- A15 Ti3Au, point defect Ni_Au, dopant: Ni, 12.5%: TASK density of states within about 0.4 eV of the Fermi level 0.935 states/eV per atom
- AuCu3 [No. 194], point defect v_Au (q = 0), 24-atom simulation cell: DFT (PBEsol) density of states within about 0.4 eV of the Fermi level 0.334 states/eV per atom
- IrCo7 [No. 225], point defect v_Co (q = 0) (next to 10 Co and 2 Ir), 32-atom simulation cell: DFT (PBEsol) density of states within about 0.4 eV of the Fermi level 1.327 states/eV per atom, spin polarisation near the Fermi level -39.93 %, net spin moment of the cell 44.91 μB, largest spin moment on one atom 1.929 μB
- Hf3Pd12Ag [P4/mmm]: GAM density of states within about 0.4 eV of the Fermi level 0.409 states/eV per atom
- Ti3Co3Ni2Al2 [No. 12]: DFT (r2SCAN) density of states within about 0.4 eV of the Fermi level 0.772 states/eV per atom
- NbMo3S4Se4 [Pmm2]: HSE06+D3(BJ) density of states within about 0.4 eV of the Fermi level 0.261 states/eV per atom
- HfPt9Sn2 [P4/mmm], neutral Pt vacancy (site 3 of 4), 24-atom cell: mBEEF (remark: doubtful: the average over energy may be far from the value at the Fermi level itself, and can even change the other way) density of states within about 0.4 eV of the Fermi level 0.345 states/eV per atom
- Pt [P63/mmc], (0001) surface, 11.5 Å film: TM density of states within about 0.4 eV of the Fermi level 1.659 states/eV per atom
- Sr2Fe3O3S2 [No. 55], point defect N_S, on 1 of 8 sublattice sites: DFT (LDA) density of states within about 0.4 eV of the Fermi level 0.613 states/eV per atom, spin polarisation near the Fermi level -51.00 %, net spin moment of the cell 45.09 μB, largest spin moment on one atom 3.409 μB
- Ir2Pd3 [No. 166], point defect Ni_Pd (next to 3 Ir and 9 Pd), on 1 of 21 sublattice sites: DFT (PBEsol) density of states within about 0.4 eV of the Fermi level 1.267 states/eV per atom
- ScCoCuSn [No. 216], point defect Au_Cu, on 1 of 8 sublattice sites: DFT (r2SCAN) density of states within about 0.4 eV of the Fermi level 0.688 states/eV per atom
- Ca2ZnGa4Al3 [No. 115], point defect v_Ca (q = 0), 30-atom simulation cell: DFT (r2SCAN) density of states within about 0.4 eV of the Fermi level 0.241 states/eV per atom
- Ba5V5O14 [No. 164], point defect Bi_V (site 2 of 3), on 1 of 5 sublattice sites: AM05 density of states within about 0.4 eV of the Fermi level 0.295 states/eV per atom, spin polarisation near the Fermi level 59.28 %, net spin moment of the cell 1.005 μB, largest spin moment on one atom 1.241 μB
- Pd2AgTe4 [I41/amd], Cl substituting for Te, 1 in 16: DFT (r2SCAN) density of states within about 0.4 eV of the Fermi level 0.528 states/eV per atom
- Ca3MgN [No. 221], point defect Fe_Mg, on 1 of 8 sublattice sites: vdW-DF-cx density of states within about 0.4 eV of the Fermi level 0.769 states/eV per atom, spin polarisation near the Fermi level -13.09 %, net spin moment of the cell 2.718 μB, largest spin moment on one atom 3.037 μB
- RuIr3 [No. 12]: hybrid DFT (HSE06) density of states within about 0.4 eV of the Fermi level 0.681 states/eV per atom
- Ir2RhGa6 [P-3m1], Cd substituting for Ga (next to 4 Ir), 1 in 24: r2SCAN+SOC density of states within about 0.4 eV of the Fermi level 0.402 states/eV per atom
- BaFeCoP2 [I-4m2], neutral Fe vacancy, 25-atom cell: vdW-DF-cx density of states within about 0.4 eV of the Fermi level 0.593 states/eV per atom
- Hf2Ge [No. 140], point defect Si_Ge, on 1 of 8 sublattice sites: DFT (r2SCAN) density of states within about 0.4 eV of the Fermi level 0.386 states/eV per atom
- FeSi [Pm-3m]: HISS (remark: doubtful) density of states within about 0.4 eV of the Fermi level 0.047 states/eV per atom
- FeAl6 [No. 63], point defect Hf_Al (site 2 of 3), on 1 of 24 sublattice sites: DFT (r2SCAN) density of states within about 0.4 eV of the Fermi level 0.334 states/eV per atom
- MgLa2Rh3Ga4 [P-4m2]: DFT (PBEsol) density of states within about 0.4 eV of the Fermi level 0.694 states/eV per atom
- PdNi7Ge2Si6 [No. 6], point defect Ge_i (q = 0), 32-atom simulation cell: hybrid DFT (HSE06) density of states within about 0.4 eV of the Fermi level 0.238 states/eV per atom
- LaPt3Sn [No. 3], point defect Bi_Sn, on 1 of 6 sublattice sites: HISS density of states within about 0.4 eV of the Fermi level 0.335 states/eV per atom